First-principles data

According to optB88-vdW, monoclinic Sr3Cd4Si2 (strontium cadmium silicide) (C2/m) (remark: doubtful: it includes the strain energy of another functional's geometry) has an enthalpy of formation of -0.43 eV/atom. At the GGA-PBEsol level, monoclinic Cs2Cu2ZrTe4 (cesium copper zirconium telluride) (C2) (remark: doubtful: it relaxed to a cell whose proportions differ from the given one's by over 8%) shows an enthalpy of formation of -0.63 eV/atom. According to GGA-PBEsol, orthorhombic PbGe3C (Imm2) has an enthalpy of formation of 0.41 eV/atom. According to HSE, rhombohedral SrB2PtO6 (R-3) has an enthalpy of formation of -2.15 eV/atom. According to MS-B86bl, rhombohedral NbBSe (R-3m) (remark: doubtful: it includes the strain energy of another functional's geometry) has an enthalpy of formation of -0.82 eV/atom. According to optPBE-vdW, tetragonal Ni-Co-Cu-In compound Ni2CoCuIn8 (P422) has an enthalpy of formation of -0.02 eV/atom. At the GGA-PBEsol level, trigonal Pb3F4Br2 (P-3m1) shows an enthalpy of formation of -1.87 eV/atom. At the r²SCAN level, monoclinic copper aluminum oxide (C2) (remark: doubtful: it includes the strain energy of another functional's geometry) shows an enthalpy of formation of -2.14 eV/atom. According to r²SCAN, A15 Mo3Pt has an enthalpy of formation of -0.11 eV/atom. According to mBEEF, Mg7Se6Te (R3m) (remark: doubtful: it includes the strain energy of another functional's geometry) has an enthalpy of formation of -1.35 eV/atom. According to RPA@PBEsol, VCu2 (Immm) (remark: doubtful: it includes the strain energy of another functional's geometry) has an enthalpy of formation of 0.12 eV/atom. At the DFT-LDA level, hexagonal Zr-Cu-Pb compound ZrCu2Pb (P63/mmc) (remark: doubtful: it includes the strain energy of another functional's geometry) shows an enthalpy of formation of -0.12 eV/atom. According to GGA-PBEsol, monoclinic Nb2V2C3 (niobium vanadium carbide) (C2/m) has an enthalpy of formation of -0.65 eV/atom. At the BLYP level, Ba2AlTaO6 (Fm-3m) (remark: doubtful: it includes the strain energy of another functional's geometry) shows an enthalpy of formation of -3.21 eV/atom. According to rev-vdW-DF2, trigonal TiMo2S2Se4 (P3m1) has an enthalpy of formation of -0.89 eV/atom. At the HSE level, Sc3Ru2Ga (P4/mmm) shows an enthalpy of formation of -0.80 eV/atom.